- Ag2Au6Sn [Imm2]: SCAN (remark: doubtful: it includes the strain energy of another functional's geometry) mixing energy relative to Au8Sn and Ag8Sn in the I4/mmm structure -47.06 meV atom⁻¹